First-principles data

| compound | symmetry | case | theory | remark | result |
|---|---|---|---|---|---|
| La1 Pt2 Y1 | Amm2 | ε$_{biax}$ = +1.6% in the (001) plane, all other strains zero | MS-B86bl | - | D(E) averaged from about 0.2 eV below to about 0.2 eV above E$_F$ 0.669 states/eV per atom; average band velocity magnitude at E$_F$ 4.674 10⁵ m/s; energy relative to the unstrained structure 7.109 meV per atom; ⟨σ$_∥$⟩ (tension positive) 2.989 GPa |
| Ta3Mo | Immm | - | HSE03 | - | lowest zone-center optical phonon frequency (negative if imaginary) 133.0 cm⁻¹ |
| B1 C1 Rh1 Y1 | P4/nmm | - | DFT (PBEsol) | - | cell volume per atom 12.9 Å^3/atom |
| Se2 Te1 | R$\bar{3}$m | - | rev-vdW-DF2 | - | cell volume per atom 27.9 Å^3/atom |
| Pd5Mg | Cmmm | - | hybrid DFT (HSE06) | - | calculated E$_g$ 0.00 eV |
| Ir2 Se4 Zn1 | Fd$\bar{3}$m | - | LAK | - | calculated E$_g$ (direct) 1.168 eV |
| Pb2 S5 Se1 Zr1 | P3m1 | in the ZrSn$_2$S$_5$Se lattice | HISS | - | calculated E$_g$ 0.44 eV |
| Na2 O3 Pd1 | C2/m | - | SevenNet-0 (machine-learned potential) | without LO-TO splitting | highest optical phonon frequency at Γ 488 cm⁻¹ |